First-principles data

| Crystal | Symmetry | Theory | Remark | Calculated energy band gap [eV] |
|---|---|---|---|---|
| monoclinic Cu2SiTe3 | Cc | hybrid DFT (HSE06) | - | 0.9 |
| CaO3 | Aea2 | GW (G₀W₀@r2SCAN) | - | 6.0 |
| orthorhombic C4H4Mo2N2O6 | Pbca | hybrid DFT (HSE06) | - | 2.1 |
| monoclinic Mg3FeSi2O8 | P2_1/c | r2SCAN+U | - | 3.4 |
| orthorhombic Ba2InCrTe5 (barium indium chromium telluride) | Cmc2_1 | r2SCAN+rVV10 | - | 0.3 |
| monoclinic Y2AgNpO8 (yttrium silver neptunium oxide) | C2/m | hybrid DFT (HSE06) | Its Ag is formally divalent, but has no moment here. Opposed spins weren't tried, and may lie lower and have a far wider gap, so this state and its values may be false | 2.2 |
| orthorhombic Rb2PdCrS4 (rubidium palladium chromium sulfide) | Fddd | hybrid DFT (HSE06) | - | 1.1 |
| Ba3Ni2Zn4 | C2/m | DFT (r2SCAN) | - | 0.0 |
| trigonal LiGaPaCl6 (lithium gallium protactinium chloride) | P-31c | r2SCAN+rVV10 | - | 1.3 |
| monoclinic Tl2Fe(CO3)2 | C2/m | r2SCAN+U+rVV10 | - | 2.5 |
| rhombohedral Bi3CmO6 | R3 | hybrid DFT (HSE06) | - | 3.3 |
| monoclinic Y6Se5 (yttrium selenide) | C2/m | r2SCAN+rVV10 | - | 0.0 |
| triclinic C10H8ClMnN3O2 | P-1 | hybrid DFT (HSE06) | - | 3.5 |
| monoclinic Cu2CdGeTe3S | Cm | hybrid DFT (HSE06) | - | 0.8 |
| tetragonal Ba-Ag-In-Sn compound Ba2AgIn3Sn4 | P-4m2 | DFT (r2SCAN) | - | 0.0 |
| tetragonal GdCoOsSi2 (gadolinium cobalt osmium silicide) | I-4m2 | DFT (r2SCAN) | - | 0.0 |
| K2NaGa3F12 | R-3m | hybrid DFT (HSE06) | - | 7.8 |
| triclinic C3H11MnNO8P2 | P-1 | hybrid DFT (HSE06) | - | 5.5 |
| monoclinic SrCoN3 (strontium cobalt nitride) | C2/m | hybrid DFT (HSE06) | - | 1.9 |
| monoclinic Cs2La6N2Te7 | C2/m | r2SCAN+rVV10 | - | 1.6 |
| monoclinic BaCaMnF7 (barium calcium manganese fluoride) | P2_1/c | hybrid DFT (HSE06) | - | 3.9 |
| triclinic C17H13BF2N2O | P-1 | r2SCAN+rVV10 | - | 1.9 |
| orthorhombic CaIn2Te4 (calcium indium telluride) | Cccm | hybrid DFT (HSE06) | - | 1.5 |
| K3Na(SO3)2 | P-3m1 | hybrid DFT (HSE06) | - | 6.2 |